First-principles data

compound, case, method, remark, result
amorphous InGaZnO4 (cooled at 3 K/ps), nearest metal to an H on metal at an O vacancy holding one H (charge -1; with two electrons trapped on metals), r2SCAN, "such values missed their lab check, which had only other elements; a learned potential made the glass; some sites may ionize in a larger cell; most sites are probably less stable than at charge +1", "¹¹⁵In NMR quadrupolar coupling magnitude abs(C_Q), averaged over 6 In sites 281 MHz; minimum magnitude of the ¹¹⁵In quadrupolar coupling constant C_Q over 6 In sites 169 MHz; maximum magnitude of the ¹¹⁵In quadrupolar coupling constant C_Q over 6 In sites 355 MHz; standard deviation (1σ) of the magnitude of the ¹¹⁵In quadrupolar coupling constant C_Q over 6 In sites 68 MHz"
non-crystalline In–Ga–Zn oxide with [In]:[Ga]:[Zn] = 3:2:1, metal atom (of those within 4 Å) whose 1s level changes most at interstitial H (charge +1), HSE06 on r2SCAN geometries, "such values missed their lab check, which had only other elements; a learned potential made the glass; some sites include a lasting rearrangement of the glass", "¹¹⁵In NMR quadrupolar coupling magnitude abs(C_Q), averaged over 12 In sites 269 MHz; minimum magnitude of the ¹¹⁵In quadrupolar coupling constant C_Q over 12 In sites 112 MHz; maximum magnitude of the ¹¹⁵In quadrupolar coupling constant C_Q over 12 In sites 431 MHz; standard deviation (1σ) of the magnitude of the ¹¹⁵In quadrupolar coupling constant C_Q over 12 In sites 100 MHz"
"indium gallium oxide (amorphous, 1 In per 2 Ga)", metal with a share of the trapped electrons at an O vacancy (charge 0), LAK on r2SCAN geometries, "such values missed their lab check, which had only other elements; a learned potential made the glass; some sites may ionize in a larger cell; some sites include a lasting rearrangement of the glass", mean magnitude of the ¹¹⁵In quadrupolar coupling constant C_Q over the 5 sites coordinated by 5 O 278 MHz
amorphous In-Ga-Zn oxide (In:Ga:Zn = 1:3:6), metal with a share of the trapped electrons at an O vacancy holding one H (charge -1; with two electrons trapped on metals), LAK on r2SCAN geometries, "such values missed their lab check, which had only other elements; a learned potential made the glass; most sites may ionize in a larger cell; some sites aren't minima in HSE06; some sites include a lasting rearrangement of the glass; most sites are probably less stable than at charge +1", "¹¹⁵In NMR quadrupolar coupling magnitude abs(C_Q), averaged over 8 In sites 281 MHz; minimum magnitude of the ¹¹⁵In quadrupolar coupling constant C_Q over 8 In sites 157 MHz; maximum magnitude of the ¹¹⁵In quadrupolar coupling constant C_Q over 8 In sites 370 MHz; standard deviation (1σ) of the magnitude of the ¹¹⁵In quadrupolar coupling constant C_Q over 8 In sites 78 MHz"
amorphous In-Zn oxide (In:Zn = 1:3), metal atom (of those within 4 Å) whose 1s level changes most at interstitial H (charge +1), r2SCAN, "such values missed their lab check, which had only other elements; a learned potential made the glass; some sites include a lasting rearrangement of the glass", "¹¹⁵In NMR quadrupolar coupling magnitude abs(C_Q), averaged over 6 In sites 203 MHz; minimum magnitude of the ¹¹⁵In quadrupolar coupling constant C_Q over 6 In sites 33 MHz; maximum magnitude of the ¹¹⁵In quadrupolar coupling constant C_Q over 6 In sites 293 MHz; standard deviation (1σ) of the magnitude of the ¹¹⁵In quadrupolar coupling constant C_Q over 6 In sites 92 MHz; mean magnitude of the ¹¹⁵In quadrupolar coupling constant C_Q over the 3 sites coordinated by 5 O 229 MHz; mean magnitude of the ¹¹⁵In quadrupolar coupling constant C_Q over the 3 sites coordinated by 6 O 177 MHz"
amorphous In-Ga-Zn oxide (In:Ga:Zn = 10:1:1), nearest metal to an H on metal at an O vacancy holding one H (charge +1), LAK on r2SCAN geometries, "such values missed their lab check, which had only other elements; a learned potential made the glass", "¹¹⁵In NMR quadrupolar coupling magnitude abs(C_Q), averaged over 15 In sites 194 MHz; minimum magnitude of the ¹¹⁵In quadrupolar coupling constant C_Q over 15 In sites 61 MHz; maximum magnitude of the ¹¹⁵In quadrupolar coupling constant C_Q over 15 In sites 394 MHz; standard deviation (1σ) of the magnitude of the ¹¹⁵In quadrupolar coupling constant C_Q over 15 In sites 95 MHz; average absolute quadrupolar coupling constant C_Q of In-115, 10 sites bonded to 4 O and 1 H 199 MHz"
non-crystalline In–Ga–Zn oxide with [In]:[Ga]:[Zn] = 2:3:1, nearest metal to an H on metal at an O vacancy holding one H (charge -1; with two electrons trapped on metals), HSE06 on r2SCAN geometries, "such values missed their lab check, which had only other elements; a learned potential made the glass; most sites are probably less stable than at charge +1", "¹¹⁵In NMR quadrupolar coupling magnitude abs(C_Q), averaged over 5 In sites 345 MHz; minimum magnitude of the ¹¹⁵In quadrupolar coupling constant C_Q over 5 In sites 198 MHz; maximum magnitude of the ¹¹⁵In quadrupolar coupling constant C_Q over 5 In sites 471 MHz; standard deviation (1σ) of the magnitude of the ¹¹⁵In quadrupolar coupling constant C_Q over 5 In sites 99 MHz"
"indium zinc oxide (amorphous, 5 In per 1 Zn)", metal with a share of the trapped electrons at interstitial H (charge -1; with two electrons trapped on metals), r2SCAN, "such values missed their lab check, which had only other elements; a learned potential made the glass; most sites may ionize in a larger cell; some sites aren't minima in HSE06; most sites include a lasting rearrangement of the glass; most sites are probably less stable than at charge +1", "¹¹⁵In NMR quadrupolar coupling magnitude abs(C_Q), averaged over 44 In sites 251 MHz; minimum magnitude of the ¹¹⁵In quadrupolar coupling constant C_Q over 44 In sites 76 MHz; maximum magnitude of the ¹¹⁵In quadrupolar coupling constant C_Q over 44 In sites 422 MHz; standard deviation (1σ) of the magnitude of the ¹¹⁵In quadrupolar coupling constant C_Q over 44 In sites 91 MHz; mean magnitude of the ¹¹⁵In quadrupolar coupling constant C_Q over the 13 sites coordinated by 3 O 338 MHz; mean magnitude of the ¹¹⁵In quadrupolar coupling constant C_Q over the 17 sites coordinated by 4 O 201 MHz"
non-crystalline In–Ga–Zn oxide with [In]:[Ga]:[Zn] = 3:1:1, metal with a share of the trapped electrons at an O vacancy holding one H (charge -1; with two electrons trapped on metals), LAK on r2SCAN geometries, "such values missed their lab check, which had only other elements; a learned potential made the glass; most sites may ionize in a larger cell; some sites include a lasting rearrangement of the glass; most sites are probably less stable than at charge +1", "¹¹⁵In NMR quadrupolar coupling magnitude abs(C_Q), averaged over 33 In sites 277 MHz; minimum magnitude of the ¹¹⁵In quadrupolar coupling constant C_Q over 33 In sites 60 MHz; maximum magnitude of the ¹¹⁵In quadrupolar coupling constant C_Q over 33 In sites 514 MHz; standard deviation (1σ) of the magnitude of the ¹¹⁵In quadrupolar coupling constant C_Q over 33 In sites 89 MHz; mean magnitude of the ¹¹⁵In quadrupolar coupling constant C_Q over the 7 sites coordinated by 3 O 293 MHz; mean magnitude of the ¹¹⁵In quadrupolar coupling constant C_Q over the 21 sites coordinated by 4 O 283 MHz"